Calculated properties

Lu2Cu5Zn2S8 (Pm)
functional: PBEsol
net magnetic moment: 0.00 μB per atom

orthorhombic BaSrScAlPo₅ (Cmc2₁)
functional: r2SCAN+rVV10
net magnetic moment: 0.00 μB per atom

rhombohedral Ca₃Cu₇Al₂ (R3̄m)
functional: r²SCAN
net magnetic moment: 0.00 μB per atom

tetragonal RbYO₂ (I4̄2d)
functional: r²SCAN
net magnetic moment: 0.00 μB per atom

cubic ScNi₄Sn (F4̄3m)
functional: r²SCAN
net magnetic moment: 0.00 μB per atom

cubic NiGa (P2₁3)
functional: r²SCAN
net magnetic moment: 0.00 μB per atom

beta-LiErO₂
functional: r²SCAN
remark: 4f moments left out
net magnetic moment: 0.00 μB per atom

orthorhombic Ra₂Sc₂O₅ (Pbam)
functional: r²SCAN
net magnetic moment: 0.00 μB per atom

tetragonal Mn₄Al₅Sn (P4/nmm)
functional: r²SCAN
net magnetic moment: 0.00 μB per atom

YPdCu4 (F-43m)
functional: r²SCAN
net magnetic moment: 0.00 μB per atom

half-Heusler MgNiSb (F4̄3m)
functional: r²SCAN
net magnetic moment: 0.00 μB per atom

monoclinic ScPt₂Si₂ (C2/m)
functional: PBEsol
net magnetic moment: 0.00 μB per atom

hexagonal ReOs₃B₄ (P6̄m2)
functional: r²SCAN
net magnetic moment: 0.00 μB per atom

hexagonal ordered Cu₃Ga₀.₅Al₀.₅ (P6̄m2)
functional: r²SCAN
net magnetic moment: 0.00 μB per atom

rhombohedral Hg₂AlTaO₆ (R3̄)
functional: r2SCAN+rVV10
net magnetic moment: 0.00 μB per atom

tetragonal LiTlO₂ (I4₁/amd)
functional: r²SCAN
net magnetic moment: 0.00 μB per atom

hexagonal CaCu₂Be₃ (P6/mmm)
functional: PBEsol
net magnetic moment: 0.00 μB per atom

NiCuBe2 (Fm-3m)
functional: r²SCAN
net magnetic moment: 0.00 μB per atom

trigonal Y₃Al₄C₅ (P3m1)
functional: r²SCAN
net magnetic moment: 0.00 μB per atom

tetragonal SrNdAlO₄ (I4mm)
functional: r²SCAN
remark: 4f moments left out
net magnetic moment: 0.00 μB per atom

cubic CeIr₃ (Pm3̄m)
functional: PBE
net magnetic moment: 0.00 μB per atom

NbAsSe2 (R-3m)
functional: r²SCAN
remark: the magnetic order is undecided
net magnetic moment: 0.22 μB per atom

monoclinic NbIO₆ (P2₁/c)
functional: r2SCAN+rVV10
net magnetic moment: 0.00 μB per atom

orthorhombic GaSbO₄ (P2₁2₁2)
functional: r2SCAN+rVV10
net magnetic moment: 0.00 μB per atom